First-principles data

[DFT-r2SCAN] Zr3Ir2CuZnGa2 (Amm2): absorption of a small sphere in water (400 to 700 nm) = 12 μm²/μm³, absorption of a small sphere in water (700 to 1350 nm) = 3.7 μm²/μm³
[r2SCAN+rVV10] GaSn4Te5 (Immm): absorption of a small sphere in water (400 to 700 nm) = 8.7 μm²/μm³, absorption of a small sphere in water (700 to 1350 nm) = 1.3 μm²/μm³
[DFT-r2SCAN] FeNi2ZnN (P4/mmm): absorption of a small sphere in water (400 to 700 nm) = 16 μm²/μm³, absorption of a small sphere in water (700 to 1350 nm) = 6.6 μm²/μm³
[DFT-r2SCAN] antifluorite diberyllium boride: absorption of a small sphere in water (400 to 700 nm) = 13 μm²/μm³, absorption of a small sphere in water (700 to 1350 nm) = 0.68 μm²/μm³